Formula & Symmetry & Theory & Result \\
\hline
La$_3$Ni$_2$Ga & P2$_1$/c, no. 14 & r²SCAN & mean La Bader volume 26.2 Å³; mean Ni Bader volume 21.7 Å³; mean Ga Bader volume 27.6 Å³ \\
Sr2Pt4ZnSn3 & P-4m2 & r²SCAN & mean Sr Bader volume 19.0 Å³; mean Pt Bader volume 27.2 Å³; mean Zn Bader volume 15.6 Å³; mean Sn Bader volume 20.8 Å³ \\
ZnRh$_5$Mg$_2$B$_2$ & P4/mbm, #127 & r²SCAN & mean Mg Bader volume 5.3 Å³; mean Rh Bader volume 18.1 Å³; mean Zn Bader volume 11.2 Å³; mean B Bader volume 7.2 Å³ \\
C28H40NiO2P2 & P-1 & r2SCAN+rVV10 & mean Ni Bader volume 13.9 Å³; mean H Bader volume 7.1 Å³; mean C Bader volume 10.7 Å³; mean P Bader volume 9.9 Å³; mean O Bader volume 16.0 Å³ \\
Pr$_2$H$_4$S & R$\bar{3}$m, no. 166 & r²SCAN & mean Pr Bader volume 18.6 Å³; mean H Bader volume 8.6 Å³; mean S Bader volume 26.3 Å³ \\
monoclinic Bi$_5$O$_7$I & - & r2SCAN+rVV10 & mean Bi Bader volume 20.3 Å³; mean O Bader volume 13.8 Å³; mean I Bader volume 45.5 Å³ \\
MgPd$_8$In$_2$ & C2/m, no. 12 & r²SCAN & mean Mg Bader volume 5.5 Å³; mean Pd Bader volume 17.5 Å³; mean In Bader volume 14.9 Å³ \\
Ba$_2$Rh$_2$Ga$_3$ & P2$_1$/c, no. 14 & r²SCAN & mean Ba Bader volume 29.1 Å³; mean Rh Bader volume 25.5 Å³; mean Ga Bader volume 23.6 Å³ \\